DFT results

Crystal  Symmetry  System  Functional  Remark  Result
Mn3CoFe6Ni6  I4mm  +1.5% [001] uniaxial strain  DFT (PBEsol)  -  length of lattice vector a 4.854 Å; lattice constant c 14.96 Å; calculated density 8.583 g/cm3; average nearest-neighbour interatomic distance 2.425 Å; minimum first-shell distance around Mn 2.427 Å; longest Mn bond length in the first coordination shell 2.625 Å
PtAuAg10  Cm  -0.8% [010] uniaxial strain  DFT (r2SCAN)  -  length of lattice vector a 5.760 Å; b-axis length 9.418 Å; lattice constant c 7.686 Å; calculated density 11.93 g/cm3; average nearest-neighbour interatomic distance 2.869 Å; minimum first-shell distance around Au 2.878 Å
Fe13Ni  Amm2  biaxially strained by +1.5% in the (100) plane  DFT (PBEsol)  doubtful  length of lattice vector a 3.855 Å; b-axis length 2.457 Å; lattice constant c 30.20 Å; calculated density 9.111 g/cm3; average nearest-neighbour interatomic distance 2.392 Å; minimum first-shell distance around Fe 2.379 Å
SbGaO3  Cm  -  DFT (r2SCAN)  -  length of lattice vector a 5.347 Å; b-axis length 5.282 Å; lattice constant c 4.647 Å; calculated density 6.075 g/cm3; average nearest-neighbour interatomic distance 1.918 Å; β (conventional cell) 94.08 deg